Simulation summary

When O vacancy close to the GaN(0001)/HfO2 interface (3.0 Å into the amorphous HfO2 from interface 1, the Ga face, (0001), of GaN against HfO2, at a site bonded to 3 Hf) is calculated with HSE06 (remark: one site in one model; one charge is only metastable; the glass itself may hold the carrier; includes a wider rearrangement of the stack; the defect moves or rebonds away from this site; this method missed its lab check), the +1/0 trap level above the GaN valence band edge is 3.84 eV, the Ec − E(+1/0), GaN is -0.63 eV, the (+1/0) charge transition level above the VBM of amorphous HfO2 is 4.74 eV and the CTL (+1/0) depth below the a-HfO2 CBM is 0.81 eV. When Rh at the Hf position (RhHf) in baddeleyite-type HfO2 (charge +2, spin 3/2, about C1 symmetry, nucleus: Rh with 6 O at 1.85 to 2.13 Å, part of the defect and with the most spin) is calculated with DD-PBE0 on HSE06 geometries (remark: a lower, rearranged state exists), the local spin population from Voronoi analysis is 1.130 electrons. When one impact of a neutral 15 eV Ar atom on rearranged form of amorphous Si3N4 with F and NH (incident along the normal, aimed at a point 0.1 Å from the highest Si atom, on a line that passes 0.69 Å from F 0.6 Å above the top and 0.10 Å from Si 0.8 Å below the top, slab at 0 K) is calculated with r2SCAN molecular dynamics (remark: not checked against measurements; one trajectory, not a mean; a learned potential made the glass), the N_broken (slab bonds, final) is 0.00. We ran r2SCAN+rVV10 on one Mo atom on free-standing single-layer h-BN with a one-ring hole of six atoms, mono-H-terminated at its 6 rim atoms (where it lands) and found that its shortest molybdenum–hydrogen distance is 2.64 Å. We ran PBE0-D3(BJ)//ωB97X-D3(BJ) on the reactant complex of the gas-phase abstraction Ga(C2H5)3 + CH3 → Ga(C2H4)(C2H5)2 + CH4 (doublet) (remark: not checked against measurements) and found that its enthalpy at 298 K with respect to the infinitely separated reactants is -22.5 kJ/mol. We ran LAK on r2SCAN geometries on Pb-doped SnO2 (P42/mnm, 2.08% of Sn sites substituted, 5.7×10²⁰ cm⁻³) (periodic array of neutral dopants, at the undoped r2SCAN lattice, no spin-orbit coupling) (remark: not checked against measurements) and found that its impurity scattering potential for electrons (rms matrix element times cell volume) at q = 0.57 Å⁻¹ and 1.07 eV from the conduction band edge is 210 eV Å³. When the reaction SiH3CH3(g) → SiH3* + CH3* (dissociative adsorption) at two top atoms that face each other across a trough (bare Si and bare Si) on H-covered Si(110) surface, apart from the reacting sites (1.25 nm² cell) is calculated with r2SCAN+rVV10, the interatomic distance of the newly created Si-Si bond in the reaction product is 2.35 Å and the new C-Si bond length in the product is 1.89 Å. When WF6 adsorbed on bare 4H-SiC(11-20) (coverage 0.93 per nm², intact) is calculated with rev-vdW-DF2//r2SCAN+rVV10 (remark: the same calculation in r2SCAN+rVV10 missed its lab check; partly dissociated, with a bond stretched by over 18%; the gap nearly closes, so it's sensitive to the cell and method; at best metastable, as a reacted form is lower in r2SCAN+rVV10), the E_ads (negative for stable adsorption) is -2.43 eV. When an Ag adatom on Cu(110) is calculated with transition-state theory on RPBE with r2SCAN+rVV10's prefactor (remark: the same calculation in r2SCAN+rVV10 missed its lab check on barriers; the prefactor is assumed, and may be tenfold off), the atomic exchange rate per path, adatom with surface atom, at 25 °C is 350000 s⁻¹, the atomic exchange rate per path, adatom with surface atom, at 100 °C is 7.7e+06 s⁻¹, the atomic exchange rate per path, adatom with surface atom, at 250 °C is 2.6e+08 s⁻¹ and the atomic exchange rate per path, adatom with surface atom, at 400 °C is 1.8e+09 s⁻¹. When Au on Al's site at the Sb core of the 90° Shockley partial in AlSb [F-43m] (Burgers vector 1/6⟨112⟩, line along ⟨110⟩, glide plane (111), core structure: glide set, with the double-period reconstruction, one defect per 17.5 Å of line) is calculated with r2SCAN (remark: this method missed its lab check in Si; includes the potential of a charged line, which depends on the cell), the Eb to the dislocation (q = -2, Eb > 0 attractive) is 1.22 eV and the Eb to the dislocation (q = -1, Eb > 0 attractive) is 1.11 eV. We ran r2SCAN on HSE06 geometries on Au at the Hf position (AuHf) in HfZrO4 [#7] (polar orthorhombic phase, Hf and Zr in alternate (001) planes, charge -2, spin 1/2, about C1 symmetry, nucleus: O with 1 Hf at 2.01 Å, 1 Zr at 2.10 Å and 1 Au at 2.16 Å, 2.16 Å from the atom with the most spin) and found that its ¹⁷O CQ is -4.17 MHz and its local spin population from Voronoi analysis is 0.119 electrons. When the reaction Be (adatom) + Ga (top layer) → Be (top layer) + Ga (adatom) (incorporation of an adatom) on clean GaAs(110) (1.35 nm² cell) is calculated with r2SCAN+rVV10, the Bader charge of the Be adatom is 1.38 e and the Bader atomic charge of Be in the outermost layer is 1.58 e. When an S vacancy with added H near the interface of amorphous SiO2 on monolayer MoS2 (1.5 Å into the monolayer MoS2 from interface 1) is calculated with HSE06+D3(BJ) (remark: one site in one model; not checked against measurements), the binding energy (positive if bound) relative to interstitial H 0.4 Å into the monolayer MoS2 (Fermi level at the VBM of monolayer MoS2) is 0.84 eV and the binding energy (positive if bound) relative to interstitial H 0.4 Å into the monolayer MoS2 (Fermi level at mid-gap of monolayer MoS2) is 1.28 eV. When the reaction CuCl* + H* → Cu* + HCl* on Al/Cu-terminated θ-CuAl2(101) is calculated with RPBE//rev-vdW-DF2 (remark: the saddle is only one stage's, and another may be higher; DFT didn't follow the whole path), the activation energy relative to the separately adsorbed reactants is 1.50 eV. When an O atom (bonded to 4 In at 2.14 to 2.36 Å) in amorphous In-Ga-Zn-O (In:Ga:Zn = 2:3:1) (defect-free, quenched sample 4) is calculated with r2SCAN with semicore states (remark: such values missed their lab check; a learned potential made the glass; the sign means little, as η is near 1), the C_Q (e²qQ/h) of ¹⁷O is 2.49 MHz. We ran TASK on an As vacancy near the interface of pseudomorphic Al0.25Ga0.75As on GaAs(001) (9.2 Å into the GaAs from interface 1, at a site bonded to 4 Ga) (remark: one site in one model; one charge is only metastable; the same calculation in HSE06 missed its lab check) and found that its +3/+2 trap level above the GaAs valence band edge is -0.05 eV, its +3/+1 trap level above the GaAs valence band edge is -0.22 eV and its +2/+1 trap level above the GaAs valence band edge is -0.38 eV.